DFT results

At the DFT-r2SCAN level, SnHgNa2S4 (Pmn2_1) shows a cell volume per atom of 27.2 Å³ per atom.
At the DFT-r2SCAN level, AlAuLu (P-62m) shows a cell volume per atom of 19.8 Å³ per atom.